DFT results

According to r²SCAN+D3(BJ), a (100) slab of Sr$_2$IrO$_3$ in Immm, #71 (7.3 Å thick film) has a surface formation energy of 1.43 J m-2.
According to r²SCAN+SOC, a (100) slab of La$_5$P$_4$Sb in C2/m, #12 (18.6 Å thick film) (remark: doubtful: it includes the strain energy of another functional's geometry) has a surface formation energy of 1.42 J m-2.
According to HSE, the (010) surface of La2NiSb in Pnma (9.0 Å film) (remark: doubtful: it includes the strain energy of another functional's geometry) has a surface formation energy of 1.05 J m-2.
According to r²SCAN, a (010) slab of LaCuO$_3$ in Pbcm, #57 (19.0 Å thick film) has a surface formation energy of 1.05 J m-2.
At the PET-MAD-S 1.6 (machine-learned potential) level, a (001) slab of OsGa$_2$ in Fddd, #70 (6.5 Å thick film) shows a surface formation energy of 2.06 J m-2.
According to GGA-PBEsol, a (110) slab of VNiGa$_2$ in P4/mmm, #123 (7.7 Å thick film) has a surface formation energy of 1.65 J m-2.
At the HSE level, the (110) surface of Tl2GeF6 in Fm-3m (12.0 Å film) (remark: doubtful: it includes the strain energy of another functional's geometry) shows a surface formation energy of 0.08 J m-2.
According to EAM (force field), the (110) surface of MgZr2Ti in P4/mmm (6.4 Å film) has a surface formation energy of 1.41 J m-2.
According to r²SCAN+rVV10, a (100) slab of YCoSi in P4/nmm, #129 (9.8 Å thick film) has a surface formation energy of 1.88 J m-2.
According to HSE, the (11-20) surface of BaRuPtO6 in P312 (7.9 Å film) (remark: doubtful: it includes the strain energy of another functional's geometry) has a surface formation energy of 0.68 J m-2.
At the PET-OMat-S (machine-learned potential) level, the (100) surface of InCrO3 in Pnma (10.7 Å film) (remark: not the ground state) shows a surface formation energy of 1.38 J m-2.
According to GGA-PBEsol, a (10$\bar{1}$1) slab of Pt$_4$Cu in R$\bar{3}$m, #166 (7.1 Å thick film) has a surface formation energy of 2.18 J m-2.
According to HSE, a (100) slab of Ti$_5$PtZn$_2$ in I4/mmm, #139 (3.8 Å thick film) (remark: doubtful: it includes the strain energy of another functional's geometry) has a surface formation energy of 1.84 J m-2.
According to HSE, the (110) surface of Ti5Mo3 in P4/mmm (11.2 Å film) (remark: doubtful: it includes the strain energy of another functional's geometry) has a surface formation energy of 2.21 J m-2.
At the GGA-PBEsol level, a (11$\bar{2}$0) slab of Ba$_2$AuO$_2$I in R$\bar{3}$m, #166 (10.8 Å thick film) shows a surface formation energy of 0.43 J m-2.
According to r²SCAN, a (110) slab of Fe$_3$Co$_2$Pd in P4/mmm, #123 (3.8 Å thick film) has a surface formation energy of 2.22 J m-2.
According to BLYP, a (100) slab of Ir$_3$Rh in I4/mmm, #139 (7.6 Å thick film) (remark: doubtful: it includes the strain energy of another functional's geometry) has a surface formation energy of 2.29 J m-2.
At the MACE-MPA-0 (machine-learned potential) level, a (110) slab of L10 VPt (13.2 Å thick film) shows a surface formation energy of 2.45 J m-2.
At the DFT-LDA level, a (100) slab of TaMnPt$_2$ in I4/mmm, #139 (7.7 Å thick film) (remark: doubtful: it includes the strain energy of another functional's geometry) shows a surface formation energy of 2.94 J m-2.
According to SevenNet-0 (machine-learned potential), the (100) surface of Sr2Cu2ZnO2S2 in I4/mmm (7.9 Å film) has a surface formation energy of 0.61 J m-2.
According to EAM (force field), a (11$\bar{2}$0) slab of PdAg in P$\bar{6}$m2, #187 (8.4 Å thick film) has a surface formation energy of 1.37 J m-2.
According to BEEF-vdW, a (010) slab of Mg$_5$Rh$_6$Te in Cmmm, #65 (13.1 Å thick film) (remark: doubtful: it includes the strain energy of another functional's geometry) has a surface formation energy of 1.62 J m-2.
According to HSE, a (110) slab of Bi$_2$SeO$_6$ in Ccce, #68 (5.3 Å thick film) has a surface formation energy of 0.11 J m-2.
According to GGA-PBEsol, a (110) slab of TaAu$_5$ in C2/m, #12 (11.1 Å thick film) has a surface formation energy of 1.48 J m-2.
At the GGA-PBEsol level, a (010) slab of ScZr$_5$N$_6$ in C2/m, #12 (4.8 Å thick film) shows a surface formation energy of 3.19 J m-2.
According to GGA-PBEsol, a (10$\bar{1}$0) slab of Pt$_3$Sn in P6$_3$/mmc, #194 (9.8 Å thick film) has a surface formation energy of 1.32 J m-2.
At the vdW-DF-cx level, a (001) slab of K$_2$TeBr$_4$I$_2$ in C2/m, #12 (12.9 Å thick film) (remark: doubtful: it includes the strain energy of another functional's geometry) shows a surface formation energy of 0.15 J m-2.
According to MEAM (force field), a (100) slab of V$_7$Pt in I4/mmm, #139 (8.4 Å thick film) has a surface formation energy of 2.70 J m-2.
At the HISS level, a (11$\bar{2}$0) slab of Hg$_3$ZnTe$_4$ in R3m, #160 (11.3 Å thick film) (remark: doubtful: it includes the strain energy of another functional's geometry) shows a surface formation energy of 0.18 J m-2.
According to r²SCAN, the (100) surface of Hf2CrSi2 in P4/mbm (12.8 Å film) (remark: doubtful: it includes the strain energy of another functional's geometry) has a surface formation energy of 2.21 J m-2.
At the HSE level, the (110) surface of LaInPo2 in Amm2 (9.7 Å film) shows a surface formation energy of 0.37 J m-2.
According to optB86b-vdW, the (10-10) surface of Pb3Sn3S2Se4 in P-3m1 (10.9 Å film) (remark: doubtful: it includes the strain energy of another functional's geometry) has a surface formation energy of 0.55 J m-2.